Simulation summary

TASK gives a tin atom occupying an aluminum lattice site (site 1 of 4) in Sr3CaAl8 in P3m1 (1/24 substitution) an electronic DOS in a window of about ±0.4 eV centered on the Fermi energy of 0.406 states/eV per atom.
LDA predicts that a neutral Zn-on-Ga antisite in YZnGa2 in P4/mmm (32-atom cell) has an electronic DOS in a window of about ±0.4 eV centered on the Fermi energy of 0.379 states/eV per atom.
HSE06 predicts that a manganese atom occupying a rhodium lattice site in ScRh2NiB in P4/mmm (1/12 substitution) has an electronic DOS in a window of about ±0.4 eV centered on the Fermi energy of 0.146 states/eV per atom, a spin polarisation of the electronic states near the Fermi level of -36.29 %, a net spin magnetisation per cell of 2.289 μB and a max. atomic spin moment m_s of 2.913 μB.
MS-B86bl gives Nb2Al in I4/mcm an electronic DOS in a window of about ±0.4 eV centered on the Fermi energy of 0.702 states/eV per atom.
HSE06 predicts that LaPt2B in P3212 has an electronic DOS in a window of about ±0.4 eV centered on the Fermi energy of 0.228 states/eV per atom.
SG4 gives CaZn2AlSn in F222 (remark: doubtful) an electronic DOS in a window of about ±0.4 eV centered on the Fermi energy of 0.263 states/eV per atom and a ΔH_mix relative to CaZn2Al2 (I4/mmm) and CaZn2Sn2 (I4/mmm) of 0.293 meV per atom.
revTPSS predicts that a germanium atom occupying a silicon lattice site (site 3 of 7) in MoSi7C8 in P3m1 (Ge doping level: 14.3%) has an electronic DOS in a window of about ±0.4 eV centered on the Fermi energy of 0.121 states/eV per atom.
LDA predicts that ZrNi4Cu in F-43m has an electronic DOS in a window of about ±0.4 eV centered on the Fermi energy of 0.718 states/eV per atom.